Simulation summary

According to PBEsol, the band of the bend of OH bonded to Hf and Si (one mode per cell) at the reacting site before the step O-HfI3* + H2O → O-HfI2(OH)* + HI (earlier: HfI4 binds at O-H and loses I as HI) on α-cristobalite SiO2(101) with a single-silanol density of 4.9 nm⁻² (1.6 nm² supercell) (remark: not checked against measurements) has an infrared intensity (per cell, field normal to the surface) of 110 km/mol. At the r2SCAN+rVV10 level, the band of the symmetric Ge-H stretch of GeH3 bonded to Ge (one mode per cell) at the reacting site after the step GeH4(g) → GeH3* + H* (at neighbouring atoms of two dimers in one row (bare Si and bare Ge)) on clean Si(001)-2×1 (2.4 nm² cell) (remark: not checked against measurements; the product may have lower forms) shows an infrared intensity (per cell, field normal to the surface) of 26 km/mol. At the PBEsol level, the band of the rock of NH2 bonded to Si (mixed with the Si-N stretch of NH2 bonded to Si; one mode per cell) at the reacting site after the step N-MoCl4* + NH3 → N-MoCl3(NH2)* + HCl (earlier: MoCl5 binds at N-H and loses Cl as HCl; one surface proton had also moved) on β-Si3N4(0001) with 6.0 NH2/nm² and 6.0 NH/nm² (1.5 nm² supercell) (remark: not checked against measurements; the product may have lower forms) shows an infrared intensity (per cell, field normal to the surface) of 10 km/mol. At the PBEsol level, the band of the bend of OH bonded to Al and In (mixed with the bend of OH bonded to two Zn; the lower in wavenumber of 2 such; one mode per cell) at the reacting site before the step O-AlCl2* + H2O → O-AlCl(OH)* + HCl (earlier: AlCl3 monomer binds at O-H and loses Cl as HCl) on a-InGaZnO4 with 6.9 surface OH sites per nm² (1.2 nm² supercell) (remark: not checked against measurements; one small patch, and a learned potential made the glass) shows an infrared intensity (per cell, field normal to the surface) of 48 km/mol.